Simulation summary

MnFeF5 (C2/c); r2SCAN+U, with HSE06's ε∞; static permittivity: 11.8
Cu2ZnSiTe4 (I-42m); HSE06+D3; static permittivity: 10.4
Mg3CdTe4 (P-4m2); r2SCAN+rVV10; static permittivity: 7.9
NaAu₃Ga₄S₈ (C2, monoclinic); r2SCANh; static permittivity: 7.4